Simulation summary

formula  symmetry  method  compression modulus [GPa]
intermetallic Mg4AuAg2  R-3m  PBEsol  62